Calculations on Ga$_{\mathrm{Al}}$ (site 2 of 5) in WMoAl$_{10}$ [No. 149] (site fraction 1/30) with DFT (PBE) yield a length of lattice vector a of 4.916 angstrom, a length of lattice vector c of 8.882 angstrom, a doped-site bond distance d$_{avg}$, averaged over the 12 nearest neighbours of 2.812 angstrom and a change in cell volume per atom of 0.158 %.
Calculations on CrNiSe2 [P-3m1] with DFT (PBEsol) yield a length of lattice vector a of 3.597 angstrom and a length of lattice vector c of 5.541 angstrom.
Calculations on Cd$_{\mathrm{Sc}}$ in zinc-blende ScN (site fraction 1/16) with r2SCAN meta-GGA yield a length of lattice vector a of 4.884 angstrom, a doped-site bond distance d$_{avg}$, averaged over the 4 nearest neighbours of 2.266 angstrom and a change in cell volume per atom of 0.769 %.
Calculations on F substituting for O (site 2 of 2) in CdZnSiO4 [I212121] (1 in 16) with DFT (PBEsol) yield a length of lattice vector a of 6.703 angstrom, a lattice constant b of 7.254 angstrom, a length of lattice vector c of 7.455 angstrom, an average distance from the dopant site to its nearest neighbor of 1.669 angstrom and a change in cell volume per atom of 3.529 %.
With DFT (PBE), we obtain for tetragonal BaTiO$_{3}$ [No. 99] a length of lattice vector a of 3.991 angstrom, a D$_{calc}$ of 5.813 g/cm3, a mean nearest-neighbour distance of 2.092 angstrom and a Ba–neighbour distance averaged over the 12 closest atoms of 2.871 angstrom. As measured, it has a = 3.98, c = 4.01 Å (tetragonal perovskite, 298 K) and a density of 6.017 g/cm³.
With PBE+D3(BJ), we obtain for WMoS4 [P-6m2] (under +2.25% of biaxial strain in the (0001) plane) a length of lattice vector a of 3.223 angstrom and a length of lattice vector c of 12.03 angstrom.
Calculations on Zr$_{\mathrm{Sn}}$ in a sheet of SnSe$_{2}$ (site fraction 1/12) with DFT (PBEsol) yield a length of lattice vector a of 3.795 angstrom, a thickness t measured between outermost atomic centres of 3.202 angstrom, a doped-site bond distance d$_{avg}$, averaged over the 6 nearest neighbours of 2.704 angstrom and a relative variation of the area per atom of -0.114 %.
With DFT (PBEsol), we obtain for Ti$_{2}$SiGe [No. 47] a length of lattice vector a of 3.635 angstrom, a lattice constant b of 3.761 angstrom, a length of lattice vector c of 4.349 angstrom, a D$_{calc}$ of 5.487 g/cm3, a mean nearest-neighbour distance of 2.615 angstrom and a Ti–neighbour distance averaged over the 12 closest atoms of 2.775 angstrom.